DFT results

We ran mBEEF on La2RuSe [P4/mmm] and found that its formation enthalpy is -1.04 eV per atom.